Calculated properties

Formula	Symmetry	System	Theory	Remark	Energy relative to the P6/mmm phase [meV/atom]
WS3	P4/mbm	-	RPBE	doubtful: it includes the strain energy of another functional's geometry	-228.8
Ru<sub>3</sub>LaSi<sub>2</sub>	P6/mmm, No. 191	started as P63/m	SevenNet-0 (machine-learned potential)	-	-0.01